Simulation summary

1. GaSb (space group F-43m), shear plane (001), shear direction [100], remaining stresses zero: RPBE true shear stress at a shear strain of 21% 5.95 GPa, true shear stress at a shear strain of 22.8% 6.15 GPa, true shear stress at a shear strain of 24.5% 6.21 GPa, true shear stress at a shear strain of 26.2% 6.14 GPa, true shear stress at a shear strain of 28% 5.90 GPa